DFT results

HfFe₄Cu in F4̄3m, no. 216; DFT-r2SCAN; formation energy: 0.00 eV per atom
LT-Mg₂NiH₄; r2SCAN shifted to the HSE06 gap; refractive index at long wavelengths: 2.48; electronic permittivity: 6.13; refractive index at 589 nm: 2.71; birefringence at long wavelengths: 0.013; birefringence at 589 nm: 0.019; onset of direct absorption at 1 per μm: 2.78 eV